Calculated properties

At the PET-MAD-S 1.6 (machine-learned potential) level, Al₂GaInN₄ (space group Amm2, no. 38) shows a ΔHf of -0.95 eV per atom.
According to DFT (r2SCAN), CaMg2Ga4 (space group I4/mmm) has a ΔHf of -0.26 eV per atom.